Computed values

When Nb on Si's site in β-Si3N4 (P63/m) is calculated with r²SCAN (remark: the spin is unsure; this charge state isn't settled), the Nb site-projected magnetic moment inside the PAW augmentation sphere, defect charge 0 is 0.68 μB, the Nb site-projected magnetic moment inside the PAW augmentation sphere, defect charge -1 is 1.28 μB, the Nb site-projected magnetic moment inside the PAW augmentation sphere, defect charge -2 is 0.73 μB and the Nb site-projected magnetic moment inside the PAW augmentation sphere, defect charge -4 is 0.61 μB.